Computed values

| Crystal | Theory | Remark | ΔE‡ for passage through the sheet, relative to the landing site [eV] |
|---|---|---|---|
| Pd adatom on free-standing 1L 1H-MoTe$_{2}$ with one V_Mo point defect | rev-vdW-DF2 on r2SCAN+rVV10 geometries | not checked against measurements; a trap on the path costs more to leave; leaving the opening costs more | 0.18 |